[r2SCAN] Ti2CrRh (P4/mmm), neutral Ti-on-Cr antisite, 32-atom cell: mean outward shift of the defect site's first shell of neighbours = 0.073 Å, largest shift of a host atom = 0.074 Å
[HSE06] cesium copper antimonide (Cs5CuSb2) (No. 166), (11-20) face, 9.5 Å thick film: calculated band gap = 0.5 eV
[HLE17] ScAlO3 perovskite, ruthenium atom occupying an aluminum lattice site, 1 of 8 replaced (remark: doubtful): calculated widest gap near the Fermi level = 1.755 eV
[PBEsol] Nb3W3Mo2 (Immm), (010) surface, 9.0 Å film: density of states within about 0.2 eV of the Fermi level = 0.738 states/eV per atom
[MACE-MPA-0 (machine-learned potential)] anti-CdI2-type Ta2C, cadmium atom occupying a tantalum lattice site, 1 of 18 replaced: substitution energy = 3.2 eV
[HSE06] magnesium rhodium silicide (Mg2RhSi) (No. 194), (10-10) face, 3.6 Å thick film (remark: doubtful): density of states within about 0.2 eV of the Fermi level = 0.264 states/eV per atom
[PBEsol] A15 V3Au (No. 223), hafnium atom occupying a vanadium lattice site, 1 of 24 replaced: density of states within about 0.4 eV of the Fermi level = 1.355 states/eV per atom, spin polarisation near the Fermi level = 1.90 %, largest spin moment on one atom = 0.203 μB
[HISS] Ti2Pd2Ag intermetallic, slab cut parallel to the (100) plane, roughly 15 angstroms thick, using the ordered phase's crystallographic axes, outermost palladium atoms replaced by gold (remark: doubtful): work function = 3.8 eV
[AM05] CrRh2Sn intermetallic (No. 139), neutral rhodium antisite on the tin site, 32-atom host supercell, chemical potentials taken from the elemental phases (remark: doubtful: it includes the strain energy of another functional's geometry): formation energy = 2.0 eV
[PBEsol] nickel aluminum oxide (NiAl2O4) (No. 141), beryllium atom occupying a nickel lattice site, 1 of 4 replaced: substitution energy = -4.3 eV
[HSE12] EuTiO3Cl, slab cut parallel to the (100) plane, roughly 9 Å in thickness, outermost O sites occupied by Se: magnetic moment = 1.0 μB per atom
[PBEsol+D3(BJ)] ordered GaTe0.25Se0.75 (No. 31), neutral tellurium monovacancy, 32 atoms per supercell: calculated widest gap near the Fermi level = 0.262 eV, calculated gap between filled and empty levels = 0.262 eV